First-principles data

Sr2ScTaO6 [#123], cell parameters taken from Ba2ScTaO6; HSE03; calculated band-gap energy 2.42 eV
Mg3Hg2Se5 [#119], (001) plane strained biaxially by +1.5%, remaining dimensions unchanged; LDA; electron effective mass 0.09 m_e
LaAg5Se4 [#12], (100) plane strained biaxially by +1.6%, remaining dimensions unchanged; r²SCAN; E_strain 4.266 meV atom⁻¹; ⟨σ∥⟩ (tension positive) 1.733 GPa
Na2HfTaO6 [#123]; MACE-MPA-0 (machine-learned potential); lowest zone-center optical phonon frequency (negative if imaginary) -93.97 1/cm
Co2Si [#194]; SCAN; density of states N(E) averaged over approximately EF ± 0.2 eV 0.705 states/eV per atom
Rb2AgBiBr6 [Fm-3m], -2% uniaxial strain along [111]; PET-OMat-S (machine-learned potential); volume per atom 37.0 Å3/atom
SrAuAg [#12]; r²SCAN; density of states N(E) averaged over approximately EF ± 0.2 eV 0.305 states/eV per atom
U2PN2 [#164]; HSE06; net magnetization 0.60 Bohr magnetons per atom
Ba2GeTe3 [#164], cell parameters taken from Ba2SnTe3; PBEsol; GH 18.39 GPa; Young's modulus (Voigt–Reuss–Hill average) 45.62 GPa; elastic stiffness constant C11 50.77 GPa; elastic stiffness constant C12 12.47 GPa; elastic stiffness constant C13 22.11 GPa
Sc4Ag2LiAl [#166]; PET-OMat-S (machine-learned potential); GH 27.68 GPa; Young's modulus (Voigt–Reuss–Hill average) 72.68 GPa; elastic stiffness constant C11 116.9 GPa; elastic stiffness constant C12 46.90 GPa; elastic stiffness constant C13 33.32 GPa; elastic stiffness constant C33 122.7 GPa
Ti4CoCu8Al3 [P4/mmm], at 16 GPa; r²SCAN+rVV10; density of states N(E) averaged over approximately EF ± 0.4 eV 0.528 states/eV per atom; spin polarisation near the Fermi level 1.86 %; maximum local spin moment 1.689 μ_B
Cr6InP [#200]; SevenNet-l3i5 (machine-learned potential); lowest zone-center optical phonon frequency (negative if imaginary) 166.6 1/cm
Y3Sc3Al2N8 [R3m], -1.5% uniaxial strain along [1-100]; HSE06; volume per atom 11.6 Å3/atom
MoTlCl6 [#225]; LDA; density of states N(E) averaged over approximately EF ± 0.2 eV 0.979 states/eV per atom; spin polarisation near the Fermi level 95.80 %; maximum local spin moment 0.736 μ_B
ScC2 [#15]; PBEsol; density of states N(E) averaged over approximately EF ± 0.2 eV 0.262 states/eV per atom; GH 44.69 GPa; Young's modulus (Voigt–Reuss–Hill average) 118.6 GPa; polycrystalline Poisson's ratio ν (Hill average) 0.327; longitudinal sound speed in the polycrystalline material 7.126 km/s; transverse sound velocity vt of the polycrystalline aggregate 3.615 km/s
CH7N7O4 [#7]; HISS; calculated band-gap energy 4.41 eV
C7H6N4Se [P-1]; LDA (remark: doubtful); electron effective mass 4.89 m_e
Ti2W5 [#12], [010] axis strained by +1.6%, remaining dimensions unchanged; EAM (force field); E_strain 4.885 meV atom⁻¹; uniaxial tensile stress (negative in compression) 5.899 GPa
RhNiZnGa [#216]; OFR2; volume per atom 12.5 Å3/atom
BaSrCdP2 [#36]; r²SCAN; formation enthalpy -1.11 eV/atom
Ta2N [#162]; PBEsol; volume per atom 13.1 Å3/atom
Zr4AlSiC2 [#187]; SevenNet-l3i5 (machine-learned potential) (remark: without LO-TO splitting); highest phonon wavenumber at q = 0 (without LO–TO splitting) 507 1/cm
Ba3Sr3Zn2CdGe3 [Imm2]; PET-OMAD-S (machine-learned potential); GH 20.53 GPa; Young's modulus (Voigt–Reuss–Hill average) 50.59 GPa; polycrystalline Poisson's ratio ν (Hill average) 0.232; longitudinal sound speed in the polycrystalline material 3.356 km/s; transverse sound velocity vt of the polycrystalline aggregate 1.983 km/s; Debye temperature (elastic) 210.2 K
Nb5Ir4Pd [#123], [001] axis strained uniaxially by -1%; MACE-MPA-0 (machine-learned potential); volume per atom 16.2 Å3/atom
BaIrGeO6 [P312]; optB88-vdW; density of states N(E) averaged over approximately EF ± 0.2 eV 0.682 states/eV per atom; spin polarisation near the Fermi level 33.96 %; maximum local spin moment 0.696 μ_B
Ag2Zn3Tl3 [R32]; PBEsol; lowest zone-center optical phonon frequency (negative if imaginary) 19.60 1/cm
Rh4Fe [#166], at 12 gigapascals; PBEsol+DMFT; maximum long-time d-shell magnetic moment in the paramagnetic phase 1.831 μ_B; largest instantaneous d-shell magnetic moment 2.464 μ_B; quasiparticle mass renormalization 2.252
L12 PtNi3, [110] axis strained uniaxially by +3%; optB86b-vdW; net magnetization 0.57 Bohr magnetons per atom [experiment: unstrained PtNi3 (Cu3Au type (L1_2), ordered, Pm-3m): saturation moment per atom = 0.38 μB (annealed, ordered; extrapolated to 0 K)]
Co3PtPdNi7 [#47]; PBEsol+SOC; density of states N(E) averaged over approximately EF ± 0.4 eV 1.404 states/eV per atom; maximum local spin moment 1.717 μ_B; largest single-atom μ_orb (magnitude) 0.105 μ_B
C4Cl6 [C2/m], at 3 GPa; r²SCAN+D3(BJ) (remark: doubtful); hole conductivity effective mass (directional harmonic mean) 1.446 m_e
Pb2SeTe [#8]; LDA (remark: doubtful: the gap is so narrow that the bands may be inverted); electron effective mass 0.11 m_e
Pt4NiGa [#65], ferromagnetic order; PBEsol; volume per atom 14.0 Å3/atom